1. CaZr5N6 (space group C2/m), (010) surface, 14.6 Å film: HSE06 WF 2.58 eV
2. Ni4InSn6 (space group I-42m), (001) surface, 9.4 Å film: HSE06 calculated E_g 0.00 eV
3. Ca₃Cu₂Al₇ (space group C2/m, no. 12), iron at the copper position (Fe(Cu)), 1 in 6: PBEsol DOS near E_F (about ±0.4 eV) 0.464 states/eV per atom, spin polarization around the Fermi energy -10.89 %, total spin magnetic moment of the cell 1.769 μB, largest on-site spin moment 1.753 μB
4. BaIr4Ge6 (space group I-42m), (001) surface, 13.4 Å film: PBEsol DOS near E_F (about ±0.2 eV) 0.426 states/eV per atom
5. ordered Zr₀.₇₅Ti₀.₂₅N(100) (space group I4/mmm, no. 139), 6.7 Å film: PBEsol (remark: doubtful) DOS near E_F (about ±0.2 eV) 0.398 states/eV per atom
6. MgTaN2 (space group I41/amd), (101) surface, 11.5 Å film: HSEsol+SOC calculated E_g 0.00 eV
7. Sr₂CaIn₂As₄ (space group P-1, no. 2), neutral antisite indium on the arsenic sublattice (In(As)) (next to 1 Ca, 3 In and 3 Sr), 36-atom cell, from the pure elements: PBEsol defect formation enthalpy ΔH_f 1.78 eV
8. Ba2CdTe3 (space group Pnma), neutral Te vacancy (site 3 of 3), 48-atom cell, from the pure elements: MACE-MPA-0 (machine-learned potential) defect formation enthalpy ΔH_f 2.19 eV
9. NbMo(100) (space group P4/nmm, no. 129), 9.0 Å film: r2SCAN WF 4.42 eV
10. LaCu₂P₂, slab model of the (10-11) surface, about 12 Å thick (on the ordered crystal's own axes), with Hf for the outermost La: r2SCAN WF 5.01 eV
11. LiMnIrO6 (space group P312): PBEsol (remark: doubtful: a reported test of magnetic order or of stability may not show what is said of it) magnetic moment 0.12 μ_B/atom
12. NaBa₄B₃N₆ (space group Im-3m, no. 229): evGW0@PBEsol calculated largest E_g near the Fermi energy 3.293 eV, calculated energy of the lowest unoccupied state relative to the highest occupied state 3.293 eV
13. KCr3S5 (space group C2/m), neutral Cr vacancy (site 4 of 4), 36-atom cell, from the pure elements: AM05 (remark: not the ground state; doubtful: it includes the strain energy of another functional's geometry) defect formation enthalpy ΔH_f 2.61 eV
14. Ga₅P₂AsSb₂ (space group C2, no. 5), neutral antisite gallium on the antimony sublattice (Ga(Sb)) (site 2 of 2), 30-atom cell: r2SCAN average nearest-neighbor outward relaxation at the defect site -0.120 Å, maximum displacement of a host atom from its unrelaxed position 0.160 Å
15. RbCl₂ (space group I4/mmm, no. 139), neutral rubidium self-interstitial (Rbᵢ), 30-atom cell: DD-RSH-CAM (remark: doubtful) calculated largest E_g near the Fermi energy 1.618 eV, calculated energy of the lowest unoccupied state relative to the highest occupied state 1.155 eV
16. Hf₄GePN₂(11-20) (space group P-6m2, no. 187), 6.6 Å film: r2SCAN+SOC calculated E_g 0.00 eV
17. ZnHfO₃ (space group R3c, no. 161): PBEsol electron effective mass 0.39 m_0
18. La₂FeSnO₆(11-20) (space group R-3, no. 148), 5.8 Å film: PBEsol (remark: not the ground state) VBM depth below vacuum 4.46 eV
19. RaGa₂Br₆, neutral radium vacancy defect (Vac(Ra)) in a sheet, 36-atom cell: HISS electron affinity 6.51 eV
20. Ba₃In₂Ge₂(100) (space group Immm, no. 71), 11.2 Å film: r2SCAN DOS near E_F (about ±0.2 eV) 0.988 states/eV per atom
21. FeTi₂Si₂ (space group P4/mbm, no. 127): PBEsol DOS near E_F (about ±0.2 eV) 0.613 states/eV per atom, spin polarization around the Fermi energy -11.67 %, G_Hill 110.9 GPa, polycrystalline Young's modulus (Hill) 275.0 GPa, elastic stiffness c11 284.9 GPa, elastic stiffness c12 118.1 GPa
22. FeSi₂(101) (space group P4/mmm, no. 123), 4.8 Å film: HSE06 (remark: doubtful: it includes the strain energy of another functional's geometry) surface formation energy 1.70 J m⁻²
23. ordered W₀.₇₅Mo₀.₂₅Si₂ (space group P4/mmm, no. 123): r2SCAN a-axis length 3.210 Å, unit-cell parameter c 15.61 Å
24. In6Ga2TeSe7, neutral Te-on-Ga antisite (next to 1 In, 1 Se and 2 Te) in a sheet, 32-atom cell, from the pure elements: SevenNet-l3i5 (machine-learned potential) defect formation enthalpy ΔH_f 1.44 eV